DFT results

Within HSE06, Co2Ga2S5 (space group P63/mmc) (on the lattice of Fe2Ga2S5) is found to have a magnetic moment per atom of 0.22 μB per atom.
Within AM05, TiFe3Al2 (space group P4/mmm) (-1.2% biaxial strain in the (001) plane) is found to have a magnetic moment per atom of 0.22 μB per atom.
Within HSE12s, Lu4Sc2IrO12 (space group No. 1) is found to have a magnetic moment per atom of 0.16 μB per atom.
Within AM05, V2CoNiSi2 (space group No. 115) (+1% biaxial strain in the (001) plane) (remark: doubtful) is found to have a magnetic moment per atom of 0.00 μB per atom.
Within HSEsol, C10H22MnN4O16P4 (space group No. 2) is found to have a magnetic moment per atom of 0.09 μB per atom.
Mn2PtNiN (space group No. 123) (at 10 GPa) was studied in HSE06, where its magnetic moment per atom equals 1.74 μB per atom.
Zn2NiO3 (space group P-3m1) was studied in r2SCAN, where its magnetic moment per atom equals 0.33 μB per atom.
Fe3PtPdNi7 (space group No. 47) (+1.8% shear strain between [010] and [001]) was studied in BEEF-vdW, where its magnetic moment per atom equals 1.14 μB per atom.
Mn6ZnSn (space group Pm) was studied in PBEsol, where its magnetic moment per atom equals 0.02 μB per atom.
BiFeO3 (bismuth iron oxide) (space group No. 160) was studied in r2SCAN, where its magnetic moment per atom equals 1.00 μB per atom. Experimentally, BiFeO3 (perovskite) has a saturation moment per atom of 0.01 μB (in a saturating field, 5 K, weak ferromagnetism of canted antiferromagnet, epitaxial film, SQUID magnetometry).
Within r2SCAN, Mg2FeTaN4 (space group No. 10) (remark: not the ground state) is found to have a magnetic moment per atom of 0.00 μB per atom.
Ni2Mo3O8 (space group No. 186) (+1% biaxial strain in the (0001) plane) was studied in HSE06 (remark: doubtful: a label or description may not fit the structure that was computed), where its magnetic moment per atom equals 0.31 μB per atom.